First-principles data

Ir2Pt (Cmcm) was studied in DFT-PBEsol, where its mean density of states in a window of roughly ±0.4 eV centred on EF equals 1.168 states/eV per atom.

Sr2Pd4PSb3 (P-4m2) was studied in DFT-PBEsol, where its mean density of states in a window of roughly ±0.4 eV centred on EF equals 0.478 states/eV per atom.

HfZr3Se6Te2 (P3m1) was studied in SCAN+rVV10, where its mean density of states in a window of roughly ±0.4 eV centred on EF equals 0.173 states/eV per atom.

Within DFT-PBEsol, ZrTi2Fe3 (P4/mmm) (remark: doubtful) is found to have a mean density of states in a window of roughly ±0.4 eV centred on EF of 0.553 states/eV per atom.

Y3Pt2Ni (P4/mmm) was studied in DFT-r2SCAN, where its mean density of states in a window of roughly ±0.4 eV centred on EF equals 0.551 states/eV per atom.

Within TPSS, a substitutional Br impurity at the Te site (BrTe) in TaSiTe (P4/nmm) (1/8 substitution) is found to have a mean density of states in a window of roughly ±0.4 eV centred on EF of 0.468 states/eV per atom.

NiAs-type AuSn was studied in TPSS, where its mean density of states in a window of roughly ±0.4 eV centred on EF equals 0.345 states/eV per atom.

Within r2SCAN+rVV10, Pt5Se6Te4 (P-1) is found to have a mean density of states in a window of roughly ±0.4 eV centred on EF of 0.295 states/eV per atom.

Ba4SrSn3O12 (Im-3m) was studied in DFT-PBEsol, where its mean density of states in a window of roughly ±0.4 eV centred on EF equals 0.766 states/eV per atom.

Mg2ScPd3 (P4/mmm) was studied in DFT-r2SCAN, where its mean density of states in a window of roughly ±0.4 eV centred on EF equals 0.420 states/eV per atom.

Within DFT-PBEsol, a substitutional Na impurity at the Ca site (NaCa) (next to 4 Au and 3 Pt) in Ca2PtAu (Amm2) (1/12 substitution) is found to have a mean density of states in a window of roughly ±0.4 eV centred on EF of 0.352 states/eV per atom.

Within HSEsol, WPt2 (Immm) is found to have a mean density of states in a window of roughly ±0.4 eV centred on EF of 0.408 states/eV per atom.

Within SCAN, a neutral Nb vacancy in Nb2WCN2 (P-6m2) (24-atom cell) is found to have a mean density of states in a window of roughly ±0.4 eV centred on EF of 0.207 states/eV per atom.

Within DFT-r2SCAN, a neutral vacancy on the In sublattice (VIn) (4-fold site) in Sr3In7Ga4 (P-1) (28 atoms per supercell) is found to have a mean density of states in a window of roughly ±0.4 eV centred on EF of 0.353 states/eV per atom.

TaNbS4 (I41md) was studied in DFT (LDA), where its mean density of states in a window of roughly ±0.4 eV centred on EF equals 0.542 states/eV per atom.

Within DFT (LDA), Pt5Sn2 (P4/mmm) is found to have a mean density of states in a window of roughly ±0.4 eV centred on EF of 0.278 states/eV per atom.

Within LAK, RhAl3 (P42/mnm) is found to have a mean density of states in a window of roughly ±0.4 eV centred on EF of 0.202 states/eV per atom.

Within rMS-RPBEl, a neutral Ti interstitial (Ti_{i}) in dititanium carbide (P-3m1) (27 atoms per supercell) is found to have a mean density of states in a window of roughly ±0.4 eV centred on EF of 0.844 states/eV per atom.

Within DFT-HSE06, a substitutional Ti impurity at the Nb site (TiNb) in Nb2Rh9Zn (P4/mmm) (12.5% Ti doping) is found to have a mean density of states in a window of roughly ±0.4 eV centred on EF of 0.515 states/eV per atom.

A substitutional Hf impurity at the Ti site (HfTi) in MgTi2Nb (P4/mmm) (1/16 substitution) was studied in OFR2, where its mean density of states in a window of roughly ±0.4 eV centred on EF equals 1.291 states/eV per atom.

A neutral vacancy on the Ba sublattice (VBa) (8-fold site) in Ba4Mg5La (P4/mmm) (40 atoms per supercell) was studied in DFT-PBEsol, where its mean density of states in a window of roughly ±0.4 eV centred on EF equals 1.029 states/eV per atom.

A neutral vacancy on the O sublattice (VO) in Ca4PtBiO (I4mm) (35 atoms per supercell) was studied in DFT-PBEsol, where its mean density of states in a window of roughly ±0.4 eV centred on EF equals 0.379 states/eV per atom.

V12GaCoRh2 (Fm-3) was studied in DFT-r2SCAN, where its mean density of states in a window of roughly ±0.4 eV centred on EF equals 1.017 states/eV per atom and its E_mix (ref. V6GaRh and V6CoRh, both Pm-3) equals 7.198 meV per atom.

Within DFT-HSE06, Zr2Ni4GaSb (P-3m1) is found to have a mean density of states in a window of roughly ±0.4 eV centred on EF of 0.384 states/eV per atom.

Within rev-vdW-DF2, a neutral vacancy on the Zn sublattice (VZn) (site 3 of 5) in La2Zn7Ga (P-4m2) (30 atoms per supercell) is found to have a mean density of states in a window of roughly ±0.4 eV centred on EF of 0.585 states/eV per atom.

Ta2V2GeSi (P4mm) was studied in DFT-r2SCAN, where its mean density of states in a window of roughly ±0.4 eV centred on EF equals 0.521 states/eV per atom.

Within DFT-HSE06, a neutral C interstitial in BaCaMgZn (F-43m) (32-atom cell) is found to have a mean density of states in a window of roughly ±0.4 eV centred on EF of 0.705 states/eV per atom.

Nb15In (Pm-3m) was studied in N12, where its mean density of states in a window of roughly ±0.4 eV centred on EF equals 1.148 states/eV per atom.

A substitutional Pb impurity at the Bi site (PbBi) in Zr6RhBi2 (P-62m) (1/6 substitution) was studied in DFT-PBEsol, where its mean density of states in a window of roughly ±0.4 eV centred on EF equals 0.903 states/eV per atom.

Within HSE03, a neutral vacancy on the N sublattice (VN) (site 7 of 8) in Hf6ZrNbN8 (Cm) (48 atoms per supercell) (remark: doubtful: the cells may differ in a second way, such as a distortion that only some of them made, so their differences needn't come from the stated change) is found to have a mean density of states in a window of roughly ±0.4 eV centred on EF of 0.274 states/eV per atom.

Within DFT-PBEsol, Sc5Al3 (C2/m) (remark: doubtful: it relaxed to a cell whose proportions differ from the given one's by over 8%) is found to have a mean density of states in a window of roughly ±0.4 eV centred on EF of 1.039 states/eV per atom.

Hf2ZrMo3N6 (P-62m) was studied in DFT-HSE06, where its mean density of states in a window of roughly ±0.4 eV centred on EF equals 0.166 states/eV per atom.